First-principles data

| crystal | symmetry | system | theory | remark | defect formation energy [eV] |
|---|---|---|---|---|---|
| K2NbRuO6 | Fm-3m | neutral Ru vacancy, 40-atom cell, from the pure elements | PET-MAD-S 1.6 (machine-learned potential) | - | 10.07 |
| Zr₅Al₂Sb | Fmmm | neutral point defect V_Al, pure-element reservoirs, 32-atom supercell | LAK | doubtful: it includes the strain energy of another functional's geometry | 2.41 |